Computed values

Formula  Symmetry  System  Theory  Remark  Result
θ-TaN(0001), with a full layer of NH in the places of the next N  -  band of the antisymmetric Ta-N stretch of NH bonded to three Ta (mixed with the skeletal bend at NH bonded to three Ta; the higher in wavenumber of 2 such; 7 modes per cell), 0.9 nm² cell  rev-vdW-DF2  such values missed their lab check in r2SCAN+rVV10; an idealized termination  harmonic wavenumber (intensity-weighted mean) 500 cm-1
(2×2)-O/Ru(0001), 0.25 ML in hcp hollow sites  -  band of the antisymmetric In-C stretch of CH3 bonded to In (one mode per cell) at the reacting site after the step InMe3 → InMe2* + Me*, simulation cell of 1.0 nm²  r2SCAN+rVV10  such values missed their lab check in r2SCAN+rVV10; the product may have lower forms  harmonic wavenumber 546 cm-1; harmonic wavenumber with D in place of H 495 cm-1
clean Ir(111) surface  -  band of the antisymmetric C-H stretch of CH3 bonded to N (mixed with the C-H stretch of CH3 bonded to N; the 2nd highest in wavenumber of 3 such; 9 modes per cell) at the reacting site after the step Ti(NMe2)4 → Ti(NMe2)3* + NMe2*, simulation cell of 1.0 nm²  r2SCAN+rVV10  such values missed their lab check in r2SCAN+rVV10; the product may have lower forms  harmonic wavenumber (intensity-weighted mean) 3012 cm-1; anharmonic wavenumber (Morse estimate) 2875 cm-1; harmonic wavenumber with D in place of H 2234 cm-1
4H-silicon carbide  P6₃mc, #186  magnesium substitutional on silicon neighboring the fluorine interstitial, 4H polytype, charge -1, C1 but nearly Cs symmetry, local vibrational mode: the 3rd highest of 6 found about its light atoms, mostly of atoms other than the defect's F and Mg  HSE06 at r2SCAN's lattice  the structure changed as it relaxed; further local modes may be missing; may lie within the host's longitudinal optical band  harmonic wavenumber 985 cm-1
α-cristobalite SiO₂(101) slab bearing 4.9 single silanols (≡Si-OH) per square nanometer of surface  -  gain peak (mostly the bend of OH bonded to Hf and Si) in the infrared difference spectrum (after less before, reacting groups only, field normal to the surface, 20 cm-1 line width) of the step O-HfCl3* + iPrOH → O-HfCl2(OiPr)* + HCl (earlier: HfCl4 binds at O-H and loses Cl as HCl), simulation cell of 1.6 nm²  r2SCAN+rVV10  such values missed their lab check in r2SCAN+rVV10; the product may have lower forms  harmonic wavenumber 1101 cm-1
NH₂/H-terminated Si(100)-(2×1) (one of each per dimer, all NH₂ on the same side of the dimer row)  -  band of the antisymmetric deformation of CH3 bonded to N (mixed with the antisymmetric deformation of CH3 bonded to C; 6 modes per cell) at the reacting site after the step N-H* + Hf(NEtMe)4 → N-Hf(NEtMe)3* + HNEtMe, simulation cell of 1.2 nm²  PBEsol  the product may have lower forms  harmonic wavenumber (intensity-weighted mean) 1412 cm-1
AlN(101̄0) slab with a single H adsorbed on every top-layer N and a single NH₂ on every top-layer Al  -  band of the scissor of NH2 bonded to Al (the lower in wavenumber of 2 such; 2 modes per cell) at the reacting site after the step N-H* + N-Hf(NH2)3* → (N)2Hf(NH2)2* + NH3 (earlier: HfCl4 binds at N-H and loses Cl as HCl, then NH3 replaces the grafted group's Cl with NH2, releasing HCl (three times)), simulation cell of 0.9 nm²  rev-vdW-DF2  the product may have lower forms  harmonic wavenumber (intensity-weighted mean) 1463 cm-1
amorphous HfO2 with 6.7 OH per nm²  -  band of the O-H stretch of OH bonded to two Hf (the higher in wavenumber of 2 such; one mode per cell) at the reacting site before the step O-H* + O-HfCl3* → (O)2HfCl2* + HCl (earlier: HfCl4 binds at O-H and loses Cl as HCl), 1.2 nm² cell  rev-vdW-DF2  such values missed their lab check in r2SCAN+rVV10; one small patch, and a learned potential made the glass  harmonic wavenumber 3677 cm-1